First-principles data

| Formula | System | Method | Remark | Thermodynamic transition level ε(0/-1) referenced to the valence band maximum of monoclinic HfO2 [eV] | Thermodynamic transition level ε(-1/-2) referenced to the valence band maximum of monoclinic HfO2 [eV] |
|---|---|---|---|---|---|
| an O vacancy near the interface of monoclinic HfO2(001) on amorphous SiO2 | 3.5 Å into the monoclinic HfO2 from interface 2, at a site bonded to 3 Hf | TASK | one site in one model; the same calculation in HSE06 missed its lab check | 5.02 | 5.14 |